Calculated properties

Within PBE+D3(BJ), NbSeTe in #156 (biaxial ε_∥ = +0.75%, (0001) plane) is found to have an atomic volume of 22.9 Å^3/atom. Cs₂FCl in #166 (biaxial ε_∥ = +2.4%, (0001) plane) was studied in SevenNet-0 (machine-learned potential), where its atomic volume equals 36.4 Å^3/atom. Within DFT-PBEsol, PtNi₃Ge₂Si₂ in #6 (+3% strain along the [001] axis, no transverse cell relaxation) is found to have an electronic density of states near the Fermi level (within about 0.2 eV) of 0.338 states/eV per atom, a strain energy of 7.676 meV/atom and a tension-positive uniaxial stress of 6.153 GPa. Within DFT-PBE, AlVC₂ in #156 (biaxial ε_∥ = +1%, (0001) plane) is found to have an atomic volume of 11.5 Å^3/atom.